Calculated properties

We ran MACE-MPA-0 (machine-learned potential) on Ag4Ni5 (I4/mmm) and found that its lowest zone-center optical phonon frequency (negative if imaginary) is 49.95 cm⁻¹. We ran vdW-DF2 on NaCdI$_3$ (R$\bar{3}$) and found that its hole effective mass (harmonic mean over directions) is 1.304 m_e. We ran LDA on Sb2Te3 (R-3m) (remark: doubtful) and found that its density of electronic states g(E) within roughly 0.2 eV on either side of the Fermi level is 0.335 states/eV per atom. We ran r2SCAN on Zr$_3$Co$_4$Si$_4$ (Immm) (-0.8% equibiaxial strain in (001)) and found that its density of electronic states g(E) within roughly 0.4 eV on either side of the Fermi level is 0.640 states/eV per atom, its strain-induced change in total energy is 2.161 meV/atom and its direction-averaged in-plane stress σ$_{ip}$ (positive for tension) is -3.163 GPa. When Sn$_2$BiSbSe$_5$ (Cmc2$_1$) is calculated with PBEsol, the E$_{form}$ is -0.28 eV per atom. When NaHCl$_2$ (Pnnm) (+1.5% [010] uniaxial strain) is calculated with PBEsol, the volume is 20.9 Å^3/atom. When CuCr$_2$S$_4$ (copper thiochromite) (I4$_1$/amd) (-2% equibiaxial strain in (001)) is calculated with optB88-vdW, the magnetization M is 0.72 μB per atom. Experimentally, unstrained CuCr2S4 (normal spinel, Fd-3m) has a saturation moment per atom of 0.654 μB. We ran PBEsol on Sn$_5$Se$_5$S (Cm) and found that its ρ$_{calc}$ is 5.843 g/cm3, its mean NN distance is 2.813 Å, its lattice constant a is 7.107 Å, its unit-cell parameter b is 12.20 Å, its lattice constant c is 7.102 Å and its conventional unit-cell parameter β is 109.6 degrees. We ran r2SCAN on Al5P2As3 (Imm2) (remark: doubtful) and found that its conduction-band effective mass is 0.32 m_e. We ran MACE-MPA-0 (machine-learned potential) on Ga2AlAs3 (Cm) and found that its volume is 23.7 Å^3/atom. We ran HSE06 on La$_2$PdZnO$_6$ (R$\bar{3}$) and found that its conduction-band effective mass is 1.08 m_e. We ran vdW-DF3-opt2 on Ba$_3$Mg$_2$Cu$_2$Sb$_4$ (P$\bar{3}$m1) and found that its bulk modulus K is 44 GPa.